| Crystal | Case | Method | Remark | Result |
|---|---|---|---|---|
| amorphous InGaO_x (In/Ga = 3/1) | O atom (bonded to 2 In and 1 Ga at 1.78 to 2.18 Å), quenched structure 2, no defects | LAK on r2SCAN geometries | such values missed their lab check; a learned potential made the glass | nuclear quadrupole coupling constant C_Q of ¹⁷O 4.24 MHz |
| amorphous InGaZnO_x (In/Ga/Zn molar ratio 1/3/2) | O atom (bonded to 1 In, 1 Ga and 1 Zn; 2.75 Å from the defect) at interstitial H (charge -1; as a hydroxyl; nearest metals Zn at 2.2 Å, Ga at 2.5 Å, Ga at 2.7 Å, In at 2.8 Å and Ga at 3.0 Å) | HSE06 on r2SCAN geometries | such values missed their lab check; a learned potential made the glass; it may ionize in a larger cell; metals trap two of the electrons, and in HSE06 such forms are almost never as stable as charge +1; includes a lasting rearrangement of the glass | nuclear quadrupole coupling constant C_Q of ¹⁷O 5.20 MHz |
| amorphous InGaO_x (In/Ga = 2/1) | O atom (of a hydroxyl; neighbours In at 2.20 Å (which has 5 O), In at 2.23 Å (6 O), In at 2.25 Å (6 O); H at 1.012 Å; 1.01 Å from the defect) at an O vacancy holding two H (charge +2; as one H on metal and a hydroxyl; the missing O was bonded to 4 In; nearest metals In at 2.1 Å, In at 2.2 Å, In at 2.3 Å, In at 2.6 Å and In at 3.6 Å) | HSE06 on r2SCAN geometries | such values missed their lab check; a learned potential made the glass; the sign means little, as η is near 1 | nuclear quadrupole coupling constant C_Q of ¹⁷O 3.27 MHz; ηQ 0.99 |
| amorphous In-Ga-Zn oxide (In:Ga:Zn = 3:1:1) | O atom (bonded to 2 In and 2 Zn; 2.77 Å from the defect) at interstitial H (charge -1; as H on metal; nearest metals Zn at 1.7 Å, In at 1.9 Å, In at 3.0 Å, In at 3.3 Å and Ga at 3.4 Å) | HSE06 on r2SCAN geometries | such values missed their lab check; a learned potential made the glass; usually not the lowest form at this charge; the sign means little, as η is near 1 | nuclear quadrupole coupling constant C_Q of ¹⁷O 1.78 MHz |
| amorphous-phase InGaZnO4 | O atom (bonded to 3 In and 1 Zn; 2.67 Å from the defect) at an O vacancy (charge 0; the missing O was bonded to 2 In, 1 Ga and 1 Zn; nearest metals In at 2.1 Å, Zn at 2.2 Å, In at 2.3 Å, Ga at 2.4 Å and Zn at 3.3 Å) | r2SCAN | such values missed their lab check; a learned potential made the glass | nuclear quadrupole coupling constant C_Q of ¹⁷O -1.53 MHz; ηQ 0.47 |
| amorphous In-Ga-Zn oxide (In:Ga:Zn = 4:2:3) | O atom (bonded to 2 In and 1 Ga; 2.64 Å from the defect) at interstitial H (charge +1; as a hydroxyl; nearest metals Zn at 2.4 Å, Zn at 2.5 Å, Ga at 2.6 Å, In at 2.7 Å and In at 2.8 Å) | HSE06 on r2SCAN geometries | such values missed their lab check; a learned potential made the glass | nuclear quadrupole coupling constant C_Q of ¹⁷O 5.25 MHz |
| amorphous InGaZnO_x (In/Ga/Zn molar ratio 5/1/3) | O atom (bonded to 1 In, 1 Ga and 1 Zn; 3.51 Å from the defect) at interstitial H (charge -1; as a hydroxyl; nearest metals Zn at 2.3 Å, Zn at 2.6 Å, Zn at 2.6 Å, In at 2.7 Å and Ga at 3.0 Å) | LAK on r2SCAN geometries | such values missed their lab check; a learned potential made the glass; it may ionize in a larger cell; metals trap two of the electrons, and in HSE06 such forms are almost never as stable as charge +1 | nuclear quadrupole coupling constant C_Q of ¹⁷O 5.15 MHz |
| amorphous InGaO_x (In/Ga = 1/1) | O atom (bonded to 3 In; 3.05 Å from the defect) at an O vacancy holding two H (charge 0; as two H on metals; the missing O was bonded to 1 In and 2 Ga; nearest metals Ga at 1.9 Å, Ga at 2.0 Å, In at 2.2 Å, In at 3.5 Å and Ga at 3.7 Å) | LAK on r2SCAN geometries | such values missed their lab check; a learned potential made the glass | nuclear quadrupole coupling constant C_Q of ¹⁷O 4.10 MHz |
| amorphous InZnO_x (In/Zn = 1/5) | O atom (bonded to 4 Zn; 3.28 Å from the defect) at an O vacancy holding one H (charge +1; as H on metal; the missing O was bonded to 1 In and 4 Zn; nearest metals Zn at 1.8 Å, Zn at 2.2 Å, In at 2.2 Å, Zn at 2.6 Å and Zn at 2.7 Å) | HSE06 on r2SCAN geometries | such values missed their lab check; a learned potential made the glass | nuclear quadrupole coupling constant C_Q of ¹⁷O -2.54 MHz |
| amorphous InGaZnO_x (In/Ga/Zn molar ratio 10/1/1) | O atom (bonded to 3 In; 2.83 Å from the defect) at interstitial H (charge -1; as a hydroxyl; nearest metals In at 2.6 Å, In at 2.6 Å, In at 2.6 Å, In at 2.7 Å and In at 3.4 Å) | LAK on r2SCAN geometries | such values missed their lab check; a learned potential made the glass; it may ionize in a larger cell; metals trap two of the electrons, and in HSE06 such forms are almost never as stable as charge +1 | nuclear quadrupole coupling constant C_Q of ¹⁷O 5.38 MHz |
| amorphous InGaZnO_x (In/Ga/Zn molar ratio 3/1/2) | O atom (bonded to 3 In and 1 Zn at 1.92 to 2.28 Å), quenched structure 1, no defects | r2SCAN with semicore states | such values missed their lab check; a learned potential made the glass | nuclear quadrupole coupling constant C_Q of ¹⁷O -1.69 MHz |
| amorphous InGaZnO_x (In/Ga/Zn molar ratio 1/3/6) | O atom (bonded to 1 Ga and 3 Zn; 3.69 Å from the defect) at interstitial H (charge -1; as a hydroxyl; nearest metals Ga at 2.3 Å, Zn at 2.4 Å, Zn at 2.7 Å, Zn at 2.8 Å and In at 3.0 Å) | HSE06 on r2SCAN geometries | such values missed their lab check; a learned potential made the glass; metals trap two of the electrons, and in HSE06 such forms are almost never as stable as charge +1 | nuclear quadrupole coupling constant C_Q of ¹⁷O -1.59 MHz |